Calculated properties

Within HSE06, Ti4AuZnC2 [P-6m2, #187] is found to have a calculated VBM–CBM gap of 0.00 eV.

Within r2SCAN+D3(BJ), Ru on the Mg site (Ru(Mg)) in geikielite (MgTiO3) (1 of 8 replaced) is found to have a substitutional energy of 5.58 eV.

TiNb2TaC4 [P4/mmm, #123] was studied in HSE06, where its incompressibility equals 326 GPa.

A neutral H interstitial in Ta4FeCo [I422] (24-atom cell, from the pure elements) was studied in r2SCAN, where its formation energy equals -0.25 eV.

Within HISS, the MgHfZrPd (110) surface [P4mm, #99] (6.9 Å thin film) is found to have a calculated VBM–CBM gap of 0.00 eV.

MgLaCu2Ga2 [P-3m1, #164] was studied in BLYP, where its D(E) averaged from about 0.2 eV below to about 0.2 eV above E_F equals 0.606 states/eV per atom.

the Mg3RhGa2 (001) surface [Immm, #71] (7.7 Å thin film) was studied in PBEsol, where its surface energy equals 0.79 J/m².

Within PET-MAD-S 1.6 (machine-learned potential), ordered Hf5Zn2Al0.5Ga0.5 [Cmmm, #65] is found to have an incompressibility of 107 GPa.

the MnNi3Zn2 (10-10) surface [P-3m1, #164] (3.5 Å thin film) was studied in HSE06 (remark: doubtful: the result may have an error that comes from the set-up or the analysis), where its maximum site-projected spin moment equals 4.145 Bohr magnetons.

Within r2SCAN, a neutral O vacancy (3-fold site) in Al3PO7 [R3m] (33-atom cell) is found to have an avg. 1NN radial relaxation around the defect (+ outward, − inward) of -0.063 Å and a max. displacement of host atoms of 0.070 Å.

Within r2SCAN, neutral antisite Au on the Sn sublattice (Au(Sn)) in AuSnBi [F-43m, #216] (supercell of 24 atoms) is found to have an avg. 1NN radial relaxation around the defect (+ outward, − inward) of 0.071 Å and a max. displacement of host atoms of 0.120 Å.

Y8FeSb3Se4 [R-3m] was studied in r2SCAN, where its D(E) averaged from about 0.4 eV below to about 0.4 eV above E_F equals 0.488 states/eV per atom.